crystal	case	method	remark	ideal coercive field from the steepest point of the switching energy profile, forward [MV/cm]	intrinsic coercive field for backward switching, from the steepest slope of the energy path [MV/cm]
polar orthorhombic (Pca21) HfO2 with Mg on 3.12% of the cation sites and compensating vacancies on 1.56% of the O sites	(111) film at +1% biaxial strain, one quasi-random Hf31MgO63 cell, uniform polarization reversal with oxygen crossing the cation planes, through Pbcm	GGA-PBEsol	the same calculation in r2SCAN+rVV10 missed its lab check; real films switch at far lower fields	19.3	17.9
wurtzite AlN with Gd on 8.33% of the cation sites	(0001) film at +2% biaxial strain, one quasi-random Al44Gd4N48 cell, uniform polarization reversal through the layered hexagonal structure	GGA-PBEsol	the same calculation in r2SCAN+rVV10 missed its lab check; real films switch at far lower fields	24.6	24.5